Simulation summary

crystal, space group, functional, result
Al1 Am1 O5 Ta1, No. 15, r2SCAN shifted to the HSE06 gap, n(589 nm) at 22° from c 1.97; refractive index along the b axis at 589 nm 2.17; principal refractive index at 589 nm (47° from a) 2.95
LaMo2O6, P21, r2SCAN+U shifted to the HSE06 gap, refractive index along the b axis at 589 nm 2.65; principal refractive index at 589 nm (13° from a) 2.16; n(589 nm) at 14° from c 2.71
Na2SrPbCl6, R3, r2SCAN shifted to the HSE06 gap with spin–orbit coupling, ordinary refractive index at 589 nm 1.81; refractive index n_c at 589 nm 1.79
K1 Na1 O6, No. 2, r2SCAN shifted to the HSE06 gap, "n(589 nm) at 8° from c 0.45; n (λ = 589 nm, E at 54° to b) 1.06; n (λ = 589 nm, E at 36° to b) 2.93"
Ce1 H1 N3 Th1, No. 156, r2SCAN shifted to the HSE06 gap, ordinary refractive index at 589 nm 3.22; refractive index n_c at 589 nm 3.06
Ba4 Cl2 N4 W1, No. 11, r2SCAN+rVV10 shifted to the HSE06 gap, refractive index along the b axis at 589 nm 2.14; principal refractive index at 589 nm (20° from a) 2.15; n(589 nm) at 30° from c 2.18
Cs2 O2 Zn1, No. 14, r2SCAN shifted to the HSE06 gap, refractive index along the b axis at 589 nm 1.86; n(589 nm) at 45° from c 1.86; principal refractive index at 589 nm (18° from a) 1.89
Ag2 Br2 Cu1 I1, No. 36, r2SCAN+rVV10 shifted to the HSE06 gap, RI at 589 nm (along a) 2.21; refractive index along the b axis at 589 nm 2.25; refractive index n_c at 589 nm 2.29
Cl1 Dy1 O3 Ti1, No. 12, r2SCAN shifted to the HSE06 gap, n(589 nm) at 42° from c 2.04; refractive index along the b axis at 589 nm 2.05; principal refractive index at 589 nm (25° from a) 2.09
Br4 Cs1 Pd1 Rb1, No. 47, r2SCAN+rVV10 shifted to the HSE06 gap, RI at 589 nm (along a) 1.65; refractive index along the b axis at 589 nm 1.94; refractive index n_c at 589 nm 1.92
KHg(OCN)3, Pnma, r2SCAN shifted to the HSE06 gap, RI at 589 nm (along a) 1.75; refractive index along the b axis at 589 nm 1.52; refractive index n_c at 589 nm 1.86
BiIrBr6, C2, r2SCAN+rVV10 shifted to the HSE06 gap, refractive index at 589 nm for light polarized nearly perpendicular to the ab plane 2.31; refractive index along the b axis at 589 nm 2.42; principal refractive index at 589 nm (4° from a) 2.43
Al1 Li1 O1 S1, No. 26, r2SCAN shifted to the HSE06 gap, RI at 589 nm (along a) 1.95; refractive index along the b axis at 589 nm 1.88; refractive index n_c at 589 nm 1.85
C4H6CdO6, No. 2, r2SCAN+rVV10 shifted to the HSE06 gap, principal refractive index at 589 nm (24° from a) 1.51; n(589 nm) at 23° from c 1.72; principal refractive index at 589 nm approximately along b* 1.85
Cu1 Ga1 Mn1 S4, No. 91, r2SCAN shifted to the HSE06 gap, ordinary refractive index at 589 nm 3.27; refractive index n_c at 589 nm 3.18
CsAgCoCl4, P21/m, r2SCAN+U+rVV10 shifted to the HSE06 gap, refractive index along the b axis at 589 nm 1.78; n(589 nm) at 22° from c 1.79; principal refractive index at 589 nm (38° from a) 1.83